DFT results

PBEsol+D3 gives CuAu-ordered InGaSb₂ (P4̄m2) (remark: doubtful: it includes the strain energy of another functional's geometry) an energy of mixing from GaSb and InSb in the F-43m structure of 16.87 meV/atom.
r²SCAN predicts that the indium gallium antimonide In₃GaSb₄ (P4̄3m) has an energy of mixing from GaSb and InSb in the F-43m structure of 12.20 meV/atom.